ferroelectric t-BaTiO₃(001) (P4mm) between (001)-oriented platinum plates with no voltage across them, 17 cation planes thick, ending in BaO, fcc Pt strained to fit the film, abrupt single-domain model, with Ca in place of all the outermost cations at its top interface, polarized away from the top interface, reached by spontaneous reversal from the opposite polarity
functional: TASK on r2SCAN+rVV10 geometries
remark: the same calculation in HSE06 missed its lab check
electron barrier (interface that the polarization points away from): 1.14 eV
electron barrier (interface that the polarization points toward): 1.39 eV
hole barrier (interface that the polarization points away from): 1.49 eV
hole barrier (interface that the polarization points toward): 1.24 eV

reaction Si(CH3)2(OCH(CH2N(CH3)2)(CH3))* → dmap* + Si(CH3)2* on Ni(111), dmap: 1-dimethylamino-2-propoxide
functional: RPBE//rev-vdW-DF2
remark: not checked against measurements
reaction energy (each species adsorbed separately): 0.05 eV

amorphous In-Ga-Zn oxide (In:Ga:Zn = 1:4:1), O atom (bonded to 2 Ga and 1 Zn; 2.85 Å from the defect) at an O vacancy holding one H (charge -1; as H on metal; the missing O was bonded to 1 In and 2 Ga; nearest metals In at 1.7 Å, Ga at 1.9 Å, Ga at 1.9 Å, Ga at 3.2 Å and Ga at 3.6 Å)
functional: r2SCAN
remark: such values missed their lab check; a learned potential made the glass; metals trap two of the electrons, and in HSE06 such forms are almost never as stable as charge +1; the sign means little, as η is near 1
quadrupole coupling C_Q of ¹⁷O: 4.86 MHz
field-gradient asymmetry η: 0.99

TaN (tantalum mononitride) (P6̄2m), C in an interstitial position (Cᵢ), host N forced off its site and replaced there by C, exposed to 1 bar CH₄ + 1 bar H₂, compound formation suppressed
functional: PBEsol on rescaled r2SCAN geometries
remark: not checked against measurements; the lowest interstitial has a host atom off its site, which may take a high barrier to reach; in the undisturbed crystal it would dissolve less, bind to vacancies much more strongly and perhaps move faster
log10 of the solubility in C atoms per host atom (100 °C): -34.8
log10 of the solubility in C atoms per host atom (400 °C): -16.8
log10 of the solubility in C atoms per host atom (800 °C): -8.2

α-cristobalite SiO₂(101) with a single-silanol density of 4.9 nm⁻², band of the antisymmetric Ga-C stretch of CH3 bonded to Ga (one mode per cell) at the reacting site after the step O-SiMe3* + GaMe3 → O-GaMe2* + SiMe4 (earlier: SiMe3(NMe2) binds at O-H and loses NMe2 as HNMe2), cell area 1.6 nm²
functional: rev-vdW-DF2
remark: the product may have lower forms
mean length of the stretching bonds: 1.956 Å

abstraction NiCl₂(g) + GeH₃(g) → NiCl(g) + GeH₃Cl(g)
functional: ωB97M-V//ωB97X-D3(BJ)
Eckart tunneling factor at the highest transition state (100 °C): 1
Eckart tunneling factor at the highest transition state (200 °C): 1
Eckart tunneling factor at the highest transition state (300 °C): 1
Eckart tunneling factor at the highest transition state (400 °C): 1

wurtzite gallium(III) nitride (P6₃mc), Zn–Li defect pair (ZnGa–LiGa), global-minimum configuration found for each charge state
functional: r2SCAN
remark: the pair may not be bound; its two charges lie on unlike sites or axes; not checked against measurements
transition level above valence band (-1/-2): 0.66 eV
pressure coefficient of the transition level's height above the valence band (-1/-2): 1 meV/GPa
pressure coefficient of the transition level's depth below the conduction band (-1/-2): 35 meV/GPa

indium zinc oxide (amorphous, 1 In per 2 Zn), Zn atom (bonded to 4 O; 3.38 Å from the defect) at an O vacancy (charge 0; the missing O was bonded to 2 In and 2 Zn; nearest metals Zn at 1.7 Å, In at 2.1 Å, In at 2.1 Å, Zn at 2.7 Å and Zn at 3.3 Å)
functional: LAK on r2SCAN geometries
remark: such values missed their lab check; a learned potential made the glass; it may ionize in a larger cell
quadrupole coupling C_Q of ⁶⁷Zn: 14.3 MHz

the aqueous cleavage of the Ga-O bond of GaCl2(H2O)-OGa(OH)2(H2O) (a cluster model of Ga2O3) by HF, 3 further explicit waters, etchant at 1 mol/L, a path on which the metal first binds the new group
functional: ωB97M-V/SMD//B3LYP-D4
remark: this method missed its lab check; includes the metal's uptake of water; the metal may hold too few waters; forms with a further bridge, which can be much lower, were left out
Gibbs energy of the reactant complex relative to the separated reactants (25 °C): -9.3 kJ/mol
Gibbs energy of the first transition state relative to the separated reactants (Ga-F forms, 25 °C): 5.6 kJ/mol
Gibbs energy of the intermediate relative to the separated reactants (with the bond whole and a new group other than water on the metal, 25 °C): -20.3 kJ/mol
Gibbs energy of the second transition state relative to the separated reactants (Ga-O breaks, 25 °C): 1.5 kJ/mol
Gibbs energy of the product complex relative to the separated reactants (25 °C): -6.7 kJ/mol

zincblende zinc(II) selenide, H in an interstitial position (Hᵢ), charge state +1
functional: r2SCAN
remark: such values missed their lab check, which had only other elements
initial-state Se 3d binding-energy shift from the perfect crystal (one atom 1.5 Å from the defect's centre): 1.26 eV
initial-state Zn 2p binding-energy shift from the perfect crystal (one atom 2.1 Å from the defect's centre): 1.02 eV
initial-state Zn 2p binding-energy shift from the perfect crystal (mean over 3 atoms 3.2 Å from the defect's centre): 0.48 eV
initial-state Se 3d binding-energy shift from the perfect crystal (one atom 3.2 Å from the defect's centre): 0.51 eV
initial-state Se 3d binding-energy shift from the perfect crystal (mean over 2 atoms 3.3 Å from the defect's centre): 0.51 eV
initial-state Se 3d binding-energy shift from the perfect crystal (mean over 6 atoms 4.2 Å from the defect's centre): 0.35 eV

gas-phase reaction [Al(SiH3)3]2 → 2 Al(SiH3)3
functional: a collision-limit estimate on ωB97M(2)//PBE0-D3(BJ)
remark: not checked against measurements
log10 of an upper bound on the high-pressure rate constant in s⁻¹ (200 °C): 8.3
log10 of an upper bound on the high-pressure rate constant in s⁻¹ (300 °C): 10.2
log10 of an upper bound on the high-pressure rate constant in s⁻¹ (400 °C): 11.6

reaction CoCp(CO)2* → CoCp(CO)* + CO* on Co/Si-terminated CoSi(100) precovered with 20.5 Co per nm², surface cell area 1.56 nm²
functional: rev-vdW-DF2
remark: this method missed its lab check on clean surfaces' barriers; no saddle was found on the path; it binds differently on the clean surface
energy of the proposed path's top less that on the clean surface, both relative to the gas: -1.34 eV

bond scission in SiH₃CH₃* to give CH₃* and SiH₃* on Si-terminated NbSi₂(101̄2) with a pre-existing F adlayer of 16.3 atoms per nm², surface cell area 1.53 nm²
functional: harmonic transition-state theory on r2SCAN+rVV10//rev-vdW-DF2
remark: the same calculation in rev-vdW-DF2 missed its lab check on clean surfaces' barriers; the surface itself rearranges; it may split as it lands; the layer has a lower arrangement that the search missed; the layer rearranges into a higher form than its reference, and a lower one may exist; may include a further rebuilding of the surface; a lower path, on which other bonds change too, may exist
log10 of the forward rate constant in s⁻¹ (200 °C): -41.8
log10 of the forward rate constant in s⁻¹ (300 °C): -32.5
log10 of the forward rate constant in s⁻¹ (400 °C): -26.0

HfZrO4 (Pc), La on Hf's site next to interstitial H, polar orthorhombic phase, Hf and Zr in alternate (001) planes, charge -2, atom: Hf with 7 O at 2.10 to 2.30 Å and 1 H at 2.15 Å, 2.2 Å from the defect
functional: PBEsol ΔSCF on r2SCAN geometries
remark: such values missed their lab check, which had only other elements; the frozen core may make Hf's shifts 10 to 20% too large
core-level Hf 4f binding-energy shift (relative to the perfect crystal): -0.29 eV

amorphous Ga-Zn oxide (Ga:Zn = 5:1), Ga atom (bonded to 4 O; 3.74 Å from the defect) at an O vacancy holding one H (charge +1; as H on metal; the missing O was bonded to 3 Ga; nearest metals Ga at 1.8 Å, Ga at 2.1 Å, Ga at 2.9 Å, Ga at 3.1 Å and Ga at 3.7 Å)
functional: r2SCAN
remark: not checked against measurements; a learned potential made the glass; includes a lasting rearrangement of the glass; without the cell's charged background, about 0.2 eV higher per unit of positive charge; with the core hole its sign may differ
initial-state Ga 1s binding-energy shift (relative to its element's mean in the defect-free film): -0.36 eV
initial-state Ga 1s binding-energy shift (relative to the same atom without the defect): -0.19 eV

bare β-Si3N4(0001), C atom (bonded to 2 O, and to N of the surface) of intact adsorbed CO2, coverage 0.67 per nm²
functional: PBEsol ΔSCF on r2SCAN+rVV10 geometries
remark: its lab check passed, but had no case like this; the surface is metastable, as it has a lower form; less sure, as electrons probably drifted into a level that the hole pulls down
core-level C 1s binding energy (from the vacuum level of the adsorbate-free surface, calibrated to one measured line): 295.39 eV